formula, case, functional, normal translational energy En of W at time 164.27 fs [eV], normal translational energy En of W at time 211.48 fs [eV], normal translational energy En of W at time 267.52 fs [eV]
"initially bare W(110), then modified (added H: 1.2 per nm²)", "recoil ejection of W from the surface, kick along the outward normal to the W atom, which has 10 W-W and 1 W-H bonds to the surface and lies 1.10 Å below the highest atom, 0.85 nm² cell at 0 K, one trajectory after a recoil of 11.1 eV", r2SCAN molecular dynamics, 1.26, 0.85, 0.67